Computed values

Crystal, Functional, Remark, Upper bound on log10(reaction probability per collision) at 100 °C (high-pressure limit), Upper bound on log10(reaction probability per collision) at 200 °C (high-pressure limit), Upper bound on log10(reaction probability per collision) at 300 °C (high-pressure limit), Upper bound on log10(reaction probability per collision) at 400 °C (high-pressure limit)
the gas-phase protolysis HfH3I + H2 → HfH4 + HI, collision-limit rate theory on ωB97M-V//ωB97X-D3(BJ), "this method missed its lab check on rates; no saddle was found, and the real rate may be far lower", -26.3, -20.9, -17.3, -14.9
metathesis reaction TiH3I + AlH3 → TiH4 + AlH2I in the gas phase, collision-limit rate theory on ωB97M-V//ωB97X-D3(BJ), "not checked against measurements; no saddle was found, and the real rate may be far lower; the pair may be trapped as a complex", -5.7, -4.6, -3.8, -3.3